Simulation summary

According to rev-vdW-DF2, solid Ag2(thd)2(PEt3)2 (molecular crystal, space group P-1, 2 formula units per primitive cell) has an intermolecular d_min(Ag···C) of 3.59 angstrom.

According to HSE, one N atom replacing one O atom in amorphous In-Ga oxide (In:Ga atomic ratio 1:5) (on a threefold-coordinated O site with Ga (1.87, 1.89 Å) and In (2.13 Å) neighbors in the pristine host) (remark: a learned potential made the glass; not checked against measurements, and a related check on crystals missed; a single hole may be bound too weakly; one site in one model) has a trap depth Ec − Et (+1/0) of 0.99 eV, a trap depth Ec − Et (0/-1) of 1.25 eV, a trap level Et − Ev (+1/0) of 2.05 eV and a trap level Et − Ev (0/-1) of 1.79 eV.

At the ωB97M-V/SMD//B3LYP-D4 level, the second transition state for Si–O bond cleavage in Si(OH)2F-OSi(OH)3 (SiO2 cluster model) by HF in aqueous solution (3 further explicit waters, etchant at 1 mol/L, associative path; at this point: H transfer) shows a Si–O(leaving group) Wiberg bond index of 0.45, a net atomic charge of the silicon centre from intrinsic atomic orbitals of 1.97 e and a leaving O atom charge (IAO) of -0.93 e.

According to ωB97M(2)//PBE0-D3(BJ), the gas-phase reaction ZnMeEt → ZnEt + Me (remark: the same calculation in ωB97M-V missed its lab check) has a bond dissociation enthalpy at 298 K of 310.3 kJ/mol.

According to optB88-vdW//rev-vdW-DF2, the dissociation of adsorbed CCN to adsorbed CN and C on the Ru/Si termination of CsCl-type RuSi(110) (remark: not checked against measurements) has a ΔE_rxn (species adsorbed separately) of 0.31 eV.

According to optB86b-vdW on r²SCAN geometries, Cu on Ti's site in TiN [Fm-3m] (rich limits set by the pure elements or spontaneous vacancies, ignoring other compounds) (remark: not checked against measurements) has a solution energy of Cu under Ti-rich conditions, relative to bulk Cu of 3.82 eV and a solution energy of Cu under N-rich conditions, relative to bulk Cu of 1.31 eV.

According to ωB97M-V//r²SCAN+rVV10, CF3COOH adsorbed on clean Si(100)-(2×2), primitive cell, buckled dimers (molecularly adsorbed at 0.85 per nm²) (remark: the same calculation in r2SCAN+rVV10 missed its lab check; at best metastable, as a reacted form is lower in r2SCAN+rVV10) has an adsorption energy, defined as E(adsorbate/surface) − E(surface) − E(free adsorbate) of -2.24 eV.

According to PBEsol + defect scattering theory, the Cl interstitial (Cl_i) in Al3Zr [No. 221] (remark: not checked against measurements) has a specific residual resistivity (dilute limit) of 15.7 μΩ cm per at.%.

According to GGA-PBEsol, two layers of pseudomorphic W on Ta(110) (remark: the added element's arrangement is assumed) has a WF of 4.71 eV.

According to r²SCAN, CaAl2Si2 [No. 164] (relaxed using the r2SCAN functional) has a resistivity–mean free path product for transport along a, constant-λ approximation of 94.7 ×10⁻¹⁶ Ω m², a ρλ along the c axis at constant λ of 208 ×10⁻¹⁶ Ω m² and a ρλ (constant λ, from direction-averaged σ) of 116 ×10⁻¹⁶ Ω m².

According to LAK on r²SCAN geometries, an O atom (bonded to 1 In and 3 Zn; 3.31 Å from the defect) at an O vacancy (charge 0; the missing O was bonded to 2 In and 1 Ga; nearest metals Ga at 1.7 Å, In at 2.0 Å, In at 2.5 Å, Zn at 2.9 Å and In at 3.0 Å) in amorphous phase of InGaZnO4 (270 K/ps quench) (remark: such values missed their lab check; a learned potential made the glass) has a ¹⁷O quadrupolar coupling constant C_Q of 1.74 MHz.

According to RPBE//rev-vdW-DF2, the reaction Ru(C6H6)(chd)* → Ru(cyclo[CH2CHCHCHCHCH])(C6H6)* + H* on Ru(0001) precovered with 10.1 H per nm² (1.59 nm² cell, chd: 1,3-cyclohexadiene) (remark: the search may have missed a lower arrangement of the layer; the reactant is unbound in this method, so this means little) has a forward activation barrier from the adsorbed reactant of 0.80 eV.